First-principles data

Task: estimate the WC result for tetragonal Sc4NiIn3 [#123] (NSP calculation).
Answer: density of states within about 0.4 eV of the Fermi level 0.778 states/eV per atom

Q: What does SOGGA give for orthorhombic ordered Zr0.5Ti0.5TaNb2Ge2 [#25]?
A: The density of states within about 0.4 eV of the Fermi level is 0.511 states/eV per atom.

Q: What does OFR2 give for monoclinic TiSn2Pt2Se10 [#12]?
A: The density of states within about 0.4 eV of the Fermi level is 0.175 states/eV per atom.

Task: estimate the PBEsol result for rhombohedral Hf2Nb2WC5 [#160] (R3m atomic arrangement with 30% mixed pairs).
Answer: density of states within about 0.4 eV of the Fermi level 0.292 states/eV per atom and energy relative to the R3m order with 20% unlike pairs -10.99 meV/atom

Q: What does r2SCAN+D3(BJ) give for 4Hb-TaSe2 (ε_biax = +2.4% in the (10-10) plane, all other strains zero)?
A: The density of states within about 0.4 eV of the Fermi level is 0.547 states/eV per atom, the energy relative to the unstrained cell is 8.257 meV/atom and the mean in-plane stress, positive in tension is 2.411 GPa.

Q: What does r2SCAN+D3(BJ) give for triclinic ordered WSe1.5Te0.25S0.25 [#1]?
A: The density of states within about 0.4 eV of the Fermi level is 0.213 states/eV per atom.

Q: What does PBEsol give for trigonal Sc3UCo6Ge2 [#156] ((0001) biaxial strain, ε = +2%)?
A: The density of states within about 0.4 eV of the Fermi level is 1.061 states/eV per atom, the energy relative to the unstrained cell is 9.345 meV/atom and the mean in-plane stress, positive in tension is 5.211 GPa.

Task: estimate the revTPSS result for trigonal ordered Sc4.5Al1.5N [#164] (pressurized to 12 GPa) (remark: doubtful: the average over energy may be far from the value at the Fermi level itself, and can even change the other way).
Answer: density of states within about 0.4 eV of the Fermi level 0.705 states/eV per atom